bare Rh(111), surface Rh atom (bonded to H and 9 Rh, and to S of the adsorbate; 0.1 Å above the adsorbate-free surface's top heavy atom) beside reacted EtSH (split into C2H5S (on Rh) and H (on Rh)), coverage 1.01 per nm² by r2SCAN on r2SCAN+rVV10 geometries (remark: other products may be lower) → Bader charge of Rh (ground state) 0.06 e, Bader charge of Rh (with the core hole, counting its charge) -0.06 e